Computed values

1. Mo_3 adsorbed on a 2D h-BN monolayer, unreacted on the surface: rev-vdW-DF2 (remark: the same calculation in r2SCAN+rVV10 missed its lab check) energy of the heaped or upright form less the flat-lying form 0.34 eV
2. clean RuAl(110), surface Ru atom (bonded to H, 6 Al and 4 Ru, and to B of the adsorbate; 0.1 Å above the adsorbate-free surface's top heavy atom; one of 2 alike) beside intact adsorbed BH3, surface coverage 1.00 nm⁻²: r2SCAN ΔSCF on r2SCAN+rVV10 geometries (remark: its lab check passed, but had no case like this; partly dissociated, with a bond stretched by over 18%; its calibration, in a metal, may not carry over) ruthenium 3d5/2 electron binding energy below the Fermi level after calibration against a single experimental peak 279.05 eV
3. cubic intermetallic PtAl$_2$ [Fm$\bar{3}$m], bound N–vacancy pair, with the vacancy on the Al site,, N coordinated by 4 Al, one Pt displaced from its lattice site onto the Al sublattice, vacancy formation energy included, referenced to N$_2$ gas and elemental Al: r2SCAN+rVV10 on rescaled r2SCAN geometries (remark: not checked against measurements) heat of solution without zero-point correction 2.56 eV, solution energy E$_{sol}$ with r²SCAN ZPE 2.57 eV
4. gaseous Zr(MeCp)2⁻, anion of: bis(methylcyclopentadienyl)zirconium: ωB97M-V//ωB97X-D3(BJ) GS spin multiplicity 4